{"compound": "Cs₂LiYCl₆ (CLYC)", "space_group": "P-3m1, No. 164", "method": "r²SCAN", "optical permittivity ε_opt": 2.76}
{"compound": "LaOI (lanthanum oxyiodide)", "space_group": "P4/nmm, No. 129", "method": "r²SCAN", "optical permittivity ε_opt": 4.52}
{"compound": "ordered K₀.₅Li₀.₅F", "space_group": "I-42d, No. 122", "method": "r²SCAN", "optical permittivity ε_opt": 1.94, "lowest zone-centre optical mode frequency [cm⁻¹]": 102, "ω_max(Γ) with LO–TO splitting [cm⁻¹]": 603}
{"compound": "LiPO3", "space_group": "P64", "method": "r²SCAN", "optical permittivity ε_opt": 1.79}
{"compound": "VSbO₅", "space_group": "Cmcm, No. 63", "method": "r²SCAN", "optical permittivity ε_opt": 3.54, "lowest zone-centre optical mode frequency [cm⁻¹]": -125, "ω_max(Γ) with LO–TO splitting [cm⁻¹]": 1045}
{"compound": "NbHgO₃", "space_group": "P-31m, No. 162", "method": "r²SCAN", "optical permittivity ε_opt": 4.98}
{"compound": "V₂ScCs₃O₈", "space_group": "P-3m1, No. 164", "method": "r²SCAN", "optical permittivity ε_opt": 3.48, "min. optical phonon freq. [cm⁻¹]": 34, "ω_max(Γ) with LO–TO splitting [cm⁻¹]": 943, "wavenumber span over which the real part of the dielectric function ε1 is negative, within 770 to 1250 cm⁻¹ [cm⁻¹]": 52}
{"compound": "LaPbLiSe₃", "space_group": "Imm2, No. 44", "method": "r²SCAN", "optical permittivity ε_opt": 8.24}